| crystal | case | functional | remark | result |
|---|---|---|---|---|
| AlF adsorbed on Ru(0001) | in-plane cell area 1.02 nm² | optB88-vdW//rev-vdW-DF2 | not checked against measurements | E_ads per adsorbate at 1.0 nm⁻² (average, negative = bound) -2.84 eV; E_ads per adsorbate at 7.9 nm⁻² (average, negative = bound) -3.22 eV; E_ads per adsorbate at 11.8 nm⁻² (average, negative = bound) -3.13 eV; E_ads per adsorbate at 13.8 nm⁻² (average, negative = bound) -2.93 eV; E_ads per adsorbate at 14.7 nm⁻² (average, negative = bound) -2.83 eV; E_ads per adsorbate at 15.7 nm⁻² (average, negative = bound) -2.74 eV |
| an adlayer of NH3 on W(110) | 1.14 nm² cell | RPBE//rev-vdW-DF2 | - | E_ads per adsorbate at 0.9 nm⁻² (average, negative = bound) -0.76 eV; E_ads per adsorbate at 3.5 nm⁻² (average, negative = bound) -0.59 eV; E_ads per adsorbate at 5.3 nm⁻² (average, negative = bound) -0.39 eV; E_ads per adsorbate at 7.0 nm⁻² (average, negative = bound) -0.23 eV |
| an adlayer of NO on Si-terminated NbSi2(10-12) | 1.53 nm² cell | RPBE//rev-vdW-DF2 | not checked against measurements; the surface itself rearranges; at best metastable in rev-vdW-DF2 | E_ads per adsorbate at 0.7 nm⁻² (average, negative = bound) -1.94 eV; E_ads per adsorbate at 2.6 nm⁻² (average, negative = bound) -1.75 eV; E_ads per adsorbate at 7.2 nm⁻² (average, negative = bound) -1.55 eV; E_ads per adsorbate at 7.8 nm⁻² (average, negative = bound) -1.54 eV; E_ads per adsorbate at 9.8 nm⁻² (average, negative = bound) -1.31 eV; E_ads per adsorbate at 10.4 nm⁻² (average, negative = bound) -1.21 eV |
| an adlayer of PhEt on Mo(111) | 1.55 nm² cell, PhEt: ethylbenzene | r²SCAN+rVV10//rev-vdW-DF2 | not checked against measurements | E_ads per adsorbate at 0.6 nm⁻² (average, negative = bound) -2.39 eV; E_ads per adsorbate at 1.9 nm⁻² (average, negative = bound) -2.50 eV; E_ads per adsorbate at 2.6 nm⁻² (average, negative = bound) -1.91 eV; E_ads per adsorbate at 3.9 nm⁻² (average, negative = bound) -1.21 eV |
| adsorbed PF₃ on the Co/Si-terminated (100) surface of CoSi | in-plane cell area 1.17 nm² | RPBE//rev-vdW-DF2 | not checked against measurements | E_ads per adsorbate at 0.9 nm⁻² (average, negative = bound) -1.29 eV; E_ads per adsorbate at 1.7 nm⁻² (average, negative = bound) -1.27 eV; E_ads per adsorbate at 2.6 nm⁻² (average, negative = bound) -1.24 eV; E_ads per adsorbate at 3.4 nm⁻² (average, negative = bound) -1.21 eV; E_ads per adsorbate at 4.3 nm⁻² (average, negative = bound) -1.14 eV; E_ads per adsorbate at 5.1 nm⁻² (average, negative = bound) -1.08 eV |
| adsorbed AlCl on the Al/Sc-terminated (111) surface of Al₃Sc | in-plane cell area 1.16 nm² | rev-vdW-DF2 | not checked against measurements; lies above a mixture of thinner and denser layers in rev-vdW-DF2 | E_ads per adsorbate at 8.6 nm⁻² (average, negative = bound) -1.97 eV |
| adsorbed CO layer on the Si-terminated (210) surface of TiSi (lattice constants b < c < a) | in-plane cell area 0.97 nm² | rev-vdW-DF2 | not checked against measurements | E_ads per adsorbate at 10.3 nm⁻² (average, negative = bound) -1.16 eV; E_ads per adsorbate at 13.3 nm⁻² (average, negative = bound) -0.91 eV |
| adlayer of iPr-dad on Ni/Si-terminated NiSi(111) | 1.54 nm² cell, iPr-dad: 1,4-diisopropyl-1,4-diazabutadiene | optB88-vdW//rev-vdW-DF2 | not checked against measurements; the surface itself rearranges; a forced packing, past saturation | E_ads per adsorbate at 3.2 nm⁻² (average, negative = bound) -0.16 eV |
| overlayer of NO on Si-terminated NiSi₂(111) | in-plane cell area 1.15 nm² | rev-vdW-DF2 | not checked against measurements; the surface itself rearranges; at best metastable in rev-vdW-DF2 | E_ads per adsorbate at 7.8 nm⁻² (average, negative = bound) -2.07 eV; E_ads per adsorbate at 8.7 nm⁻² (average, negative = bound) -2.06 eV |
| CH₃ adlayer on the Mo/Si-terminated (110) surface of tetragonal MoSi₂ | in-plane cell area 1.25 nm² | optB88-vdW//rev-vdW-DF2 | not checked against measurements; the surface itself rearranges | E_ads per adsorbate at 8.8 nm⁻² (average, negative = bound) -1.88 eV; E_ads per adsorbate at 9.6 nm⁻² (average, negative = bound) -1.81 eV; E_ads per adsorbate at 10.4 nm⁻² (average, negative = bound) -1.68 eV |
| an adlayer of CO on Rh(211) | 1.07 nm² cell | rev-vdW-DF2 | a forced packing, past saturation | E_ads per adsorbate at 16.9 nm⁻² (average, negative = bound) -1.29 eV |
| overlayer of NO on Al-terminated RuAl(100) | in-plane cell area 1.07 nm² | rev-vdW-DF2 | not checked against measurements; at best metastable in rev-vdW-DF2 | E_ads per adsorbate at 3.7 nm⁻² (average, negative = bound) -3.21 eV; E_ads per adsorbate at 7.4 nm⁻² (average, negative = bound) -3.04 eV; E_ads per adsorbate at 8.4 nm⁻² (average, negative = bound) -3.00 eV |
| layer of NH₃ adsorbed on the scandium/silicon-terminated (010) facet of ScSi (indexed with c < a < b) | in-plane cell area 1.16 nm² | rev-vdW-DF2 | not checked against measurements; at best metastable in rev-vdW-DF2; the program warned about an electronic state | E_ads per adsorbate at 8.6 nm⁻² (average, negative = bound) -0.71 eV |
| C₂H₄ adsorbed on Ir(111) | in-plane cell area 1.03 nm² | rev-vdW-DF2 | a forced packing, past saturation | E_ads per adsorbate at 7.8 nm⁻² (average, negative = bound) -0.64 eV |
| adlayer of dmbd on Ru/Si-terminated CsCl-type RuSi(110) | 0.97 nm² cell, dmbd: 2,3-dimethylbutadiene | r²SCAN+rVV10//rev-vdW-DF2 | not checked against measurements | E_ads per adsorbate at 1.0 nm⁻² (average, negative = bound) -1.64 eV; E_ads per adsorbate at 2.1 nm⁻² (average, negative = bound) -1.19 eV; E_ads per adsorbate at 3.1 nm⁻² (average, negative = bound) -0.80 eV |
| NO(ads) layer on Mo₂N(001) (β phase, Mo/N-term.) | in-plane cell area 1.08 nm² | r²SCAN+rVV10//rev-vdW-DF2 | not checked against measurements; the surface itself rearranges | E_ads per adsorbate at 13.9 nm⁻² (average, negative = bound) -2.42 eV; E_ads per adsorbate at 14.8 nm⁻² (average, negative = bound) -2.23 eV; E_ads per adsorbate at 16.7 nm⁻² (average, negative = bound) -2.00 eV |
| an adlayer of C2H4 on Si-terminated MnP-type RhSi(011) (axes b < a < c) | 1.58 nm² cell | rev-vdW-DF2 | not checked against measurements; a forced packing, past saturation; lies above a mixture of thinner and denser layers in rev-vdW-DF2 | E_ads per adsorbate at 5.7 nm⁻² (average, negative = bound) -0.81 eV |
| an adlayer of CO on Co/Si-terminated CoSi2(110) | 1.21 nm² cell | optB88-vdW//rev-vdW-DF2 | not checked against measurements | E_ads per adsorbate at 0.8 nm⁻² (average, negative = bound) -1.71 eV; E_ads per adsorbate at 3.3 nm⁻² (average, negative = bound) -1.74 eV; E_ads per adsorbate at 4.9 nm⁻² (average, negative = bound) -1.77 eV; E_ads per adsorbate at 5.8 nm⁻² (average, negative = bound) -1.64 eV; E_ads per adsorbate at 6.6 nm⁻² (average, negative = bound) -1.56 eV; E_ads per adsorbate at 8.2 nm⁻² (average, negative = bound) -1.42 eV |
| CH₃ adsorbed on Pt(111) | in-plane cell area 1.29 nm² | optB88-vdW//rev-vdW-DF2 | at best metastable in rev-vdW-DF2; a forced packing, past saturation | E_ads per adsorbate at 11.7 nm⁻² (average, negative = bound) -1.42 eV |
| an adlayer of CH3 on Al-terminated γ-TiAl(110) | 1.37 nm² cell | optB88-vdW//rev-vdW-DF2 | not checked against measurements | E_ads per adsorbate at 0.7 nm⁻² (average, negative = bound) -1.89 eV |
| CO adlayer on the Al-terminated θ-CuAl₂(001) surface | in-plane cell area 1.46 nm² | r²SCAN+rVV10//rev-vdW-DF2 | not checked against measurements; the surface itself rearranges; may be too high, as it was run without spin | E_ads per adsorbate at 17.1 nm⁻² (average, negative = bound) -0.70 eV |
| adsorbed CH₃ on the Al/Rh-terminated (110) surface of RhAl | in-plane cell area 1.01 nm² | rev-vdW-DF2 | not checked against measurements | E_ads per adsorbate at 9.9 nm⁻² (average, negative = bound) -1.62 eV; E_ads per adsorbate at 10.9 nm⁻² (average, negative = bound) -1.44 eV |
| adsorbed NH₃ on the Si/Ti-terminated (0001) surface of Ti₅Si₃ | in-plane cell area 1.44 nm² | r²SCAN+rVV10//rev-vdW-DF2 | not checked against measurements; run without spin, with rev-vdW-DF2's change with spin added | E_ads per adsorbate at 6.3 nm⁻² (average, negative = bound) -0.96 eV |
| an adlayer of C6H6 on Si-terminated C49-TiSi2(021) (axes a < c < b) | 1.9 nm² cell | RPBE//rev-vdW-DF2 | not checked against measurements; at best metastable in rev-vdW-DF2 | E_ads per adsorbate at 2.6 nm⁻² (average, negative = bound) 0.41 eV |